| Formula | Space group | System | Method | Result |
|---|---|---|---|---|
| wurtzite cadmium selenide | P63mc | vanadium substitutional on Cd | DFT-HSE06 | distance from the V atom to its nearest neighbour, Se (charge +1) 2.47 Å; displacement of the V atom from the lattice site (charge +1) 0.01 Å; distance from the V atom to its nearest neighbour, Se (charge 0) 2.56 Å; displacement of the V atom from the lattice site (charge 0) 0.13 Å |
| ordered Mg0.25Zn0.75Se | P-43m | vanadium substitutional on Mg, ordered alloy | DFT-HSE06 | distance from the V atom to its nearest neighbour, Se (charge +1) 2.45 Å; displacement of the V atom from the lattice site (charge +1) 0.01 Å; distance from the V atom to its nearest neighbour, Se (charge 0) 2.52 Å; displacement of the V atom from the lattice site (charge 0) 0.15 Å |
| rhombohedral bismuth selenide | R-3m | vanadium substitutional on Bi | DD-RSH-CAM | distance from the V atom to its nearest neighbour, Se (charge 0) 2.62 Å; displacement of the V atom from the lattice site (charge 0) 0.29 Å; distance from the V atom to its nearest neighbour, Se (charge -1) 2.71 Å; displacement of the V atom from the lattice site (charge -1) 0.24 Å |